Computed values

crystal	symmetry	system	method	remark	result
α-Al2O3	R-3c	Hf on Al's site next to interstitial O, charge -1, atom: O with 3 Al at 1.87 to 2.01 Å, 1 Hf at 1.98 Å and 4 O at 2.14 to 2.42 Å, part of the defect	PBEsol ΔSCF on r2SCAN geometries	such values missed their lab check	ΔEB(O 1s) relative to the perfect crystal -1.74 eV
amorphous HfO2 on amorphous In2O3	-	O atom (bonded to 1 Al at 1.84 Å, 1 In at 2.11 Å and 1 Hf at 2.14 Å; bonded to the added Al; 1.4 Å into the amorphous In2O3 from the interface) at Al on In's site with added H (charge +1; 3.5 Å into the amorphous In2O3 from the interface) in a stack	r2SCAN ΔSCF on HSE06 geometries	atoms' shifts narrowly missed their lab check; one small model of the interface; includes a wider rearrangement of the stack	O 1s core-level shift (CLS) referenced to the same atom in the defect-free cell 0.76 eV
amorphous In-Ga-Zn oxide (In:Ga:Zn = 10:1:1)	-	O atom (neighbours Ga at 1.81 Å (which has 4 O), Zn at 1.88 Å (4 O), In at 2.15 Å (5 O); 3.6 Å from the defect) at an O vacancy (charge 0; the missing O was bonded to 2 In and 1 Ga; nearest metals In at 1.7 Å, Ga at 1.8 Å, In at 2.6 Å, Zn at 3.7 Å and Ga at 3.8 Å)	LAK ΔSCF on r2SCAN geometries	not checked against measurements; a learned potential made the glass	O 1s core-level shift (CLS) from the mean O binding energy in the pristine film 0.33 eV
SiO2/GaN structure with polar interfaces	-	O atom (bonded to 4 Ga at 1.91 to 2.08 Å; 0.2 Å from the defect's centre; 1.4 Å into the GaN from the interface at the Ga face (0001) of GaN) at an N vacancy (charge +3; 1.3 Å into the GaN from the interface at the Ga face (0001) of GaN) in a stack	PBEsol ΔSCF on HSE06 geometries	atoms' shifts narrowly missed their lab check; one small model of the interface; includes a wider rearrangement of the stack; atoms move off their sites; includes this model's interface dipole; not converged with the cell's size	ΔBE(O 1s) vs. the interior mean of defect-free amorphous SiO2 1.21 eV; O 1s binding energy shift due to initial-state effects, relative to the line averaged over the interior of the amorphous SiO2 before the defect is introduced 3.26 eV
amorphous In-Ga mixed oxide with a molar In-to-Ga ratio of 1:5	-	O atom (neighbours Ga at 1.86 Å (which has 4 O), Ga at 1.90 Å (4 O), In at 2.09 Å (5 O); 2.36 Å from the defect) at an O vacancy holding one H (charge +1; as H on metal; the missing O was bonded to 1 In and 2 Ga; nearest metals Ga at 1.7 Å, In at 2.1 Å, Ga at 2.3 Å, Ga at 3.2 Å and Ga at 3.4 Å)	LAK ΔSCF on r2SCAN geometries	not checked against measurements; a learned potential made the glass; without the cell's charged background, about 0.2 eV higher per unit of positive charge	O 1s core-level shift (CLS) from the mean O binding energy in the pristine film 0.61 eV
Al2O3 film on the As-terminated In0.5Ga0.5As(001) substrate	-	O atom (bonded to 3 Al at 1.77 to 1.87 Å; 2.7 Å from the defect's centre; 2.2 Å into the amorphous Al2O3 from the interface) at an O vacancy with added F (charge +1; 0.9 Å into the amorphous Al2O3 from the interface) in a stack	PBEsol ΔSCF on HSE06 geometries	atoms' shifts narrowly missed their lab check; one small model of the interface; the alloy is an ordered stand-in	O 1s core-level shift (CLS) referenced to the same atom in the defect-free cell 0.84 eV; initial-state contribution to the O 1s core-level shift relative to the same atom without the defect 0.98 eV; contribution of final-state screening to the oxygen 1s XPS shift compared with the same atom without the defect -0.14 eV
amorphous Ga-Zn oxide (Ga:Zn = 5:1)	-	O atom (neighbours Ga at 1.80 Å (which has 4 O), Ga at 1.83 Å (4 O), Zn at 2.03 Å (5 O)), defect-free, quenched sample 7	r2SCAN ΔSCF	not checked against measurements; a learned potential made the glass	O 1s core-level shift (CLS) from the mean O binding energy in the pristine film -0.44 eV
bare β-Ga2O3(010)	-	O atom (bonded to Mo, and to Ga of the surface) of intact adsorbed MoO2Cl2, coverage 0.73 per nm²	r2SCAN ΔSCF on r2SCAN+rVV10 geometries	not checked against measurements; the surface is metastable, as it has a lower form; at best metastable, as a reacted form is lower; less sure, as electrons probably drifted into a level that the hole pulls down	ΔBE(O 1s) vs. O bonded to Mo in MoO2Cl2(g) -1.48 eV; final-state contribution to the O 1s core-level shift relative to O bonded to Mo in gas-phase MoO2Cl2 -1.45 eV